SrTiTeO$_{5}$ (Pc) by r2SCAN meta-GGA → E$_{f}$ -2.52 eV/atom